We ran HSE06 hybrid DFT on gold(I) iodide (AuI) in I4_1/amd and found that its calculated band gap is 2.50 eV.
When RbKWO4 (rubidium potassium tungsten oxide) in C2/m is calculated with r2SCAN meta-GGA, the static dielectric constant is 6.7.